Computed values

With HSE06 on r2SCAN geometries, we obtain for an In atom (with a share of the trapped electrons; neighbours O at 2.16, 2.16, 2.21 and 2.28 Å; nearest metal In at 3.07 Å; 2.03 Å from the defect) at an O vacancy (charge 0; the missing O was bonded to 3 In and 1 Ga; nearest metals In at 1.8 Å, In at 2.0 Å, In at 2.2 Å, Ga at 2.4 Å and Ga at 3.3 Å) in amorphous InGaZnO4 (remark: such values missed their lab check, which had only other elements; a learned potential made the glass; the sign means little, as η is near 1) a ¹¹⁵In quadrupolar coupling constant C_Q of 226 MHz and an asymmetry parameter η of the electric field gradient tensor of 0.89.